DFT results

With rev-vdW-DF2, we obtain for a single Ge adatom on bare Ge(100), with buckled dimers (p(2×2)) (remark: the same calculation in r2SCAN+rVV10 missed its lab check on barriers) a lowest hopping diffusion barrier of 0.503 eV and an Ed (hopping, second easiest direction) of 0.811 eV.
With ωB97M-V//r2SCAN+rVV10, we obtain for bis(tert-butylimido)bis(dimethylamido)molybdenum adsorbed on a full inhibitor layer of bis(dimethylamino)dimethylsilane (bound by SiMe2(NMe2)2 + H* → SiC4H12N* + C2H7N; 1.8 per nm²), less one molecule per cell, on amorphous Al2O3 with 7.2 OH per 100 Å² of surface (in-plane cell area 1.11 nm²) (remark: not checked against measurements; crowded by its periodic images; it binds more strongly between the inhibitors; one patch of a glass that a learned potential made; the slab has a lower form) an adsorption energy for molecular (undissociated) adsorption, negative if favourable of -1.41 eV.